Calculated properties

Crystal	Space group	System	Functional	Remark	Result
V2N	P-31m	molybdenum diffusing by the vacancy mechanism, on V's site, paired with a vacancy of V	optB86b-vdW on r2SCAN geometries	not checked against measurements; a lower path may be missing; activation energies built on it missed their lab check	migration barrier (within the (001) plane) 2.61 eV; upper bound on the migration barrier (in all three dimensions) 3.05 eV; top of the highest hop in which the guest moves (above the lowest guest-vacancy pair) 2.43 eV
hexagonal GaN	-	(Mn_Ga + F_N) complex, charge -1, spin 5/2, about C1 symmetry, nucleus: Ga with 4 N at 1.91 to 1.97 Å, 3.15 Å from the atom with the most spin	DFT-HSE06	the isotropic part lacks core polarization	principal ⁶⁹Ga hyperfine value (smallest in size) 7.59 MHz; principal ⁶⁹Ga hyperfine value (middle in size) 8.47 MHz; principal ⁶⁹Ga hyperfine value (largest in size) 9.91 MHz
theta-Al2O3	-	(H_i + N_O) complex, charge -1, spin 1/2, on the O site with 3 Al at a mean 1.83 Å, about Cs symmetry, nucleus: H with 1 N at 1.09 Å, part of the defect and with the most spin	r2SCAN on HSE06 geometries	this charge is never the stable one	isotropic ¹H hyperfine coupling a 9.98 MHz; axial ¹H hyperfine coupling b (A∥ = a + 2b) 34.0 MHz; net spin on the atom (in its Voronoi cell) 0.259 electrons
CH3OH adsorbed on Rh(111) precovered with 2.5 Me-amd per nm²	-	1.57 nm² cell, Me-amd: N,N'-dimethylacetamidinate	optB88-vdW//rev-vdW-DF2	the same calculation in rev-vdW-DF2 missed its lab check on clean surfaces; the clean surface's cell may differ in width; it binds differently on the clean surface	change in adsorption energy from the clean surface (positive if weaker) -0.15 eV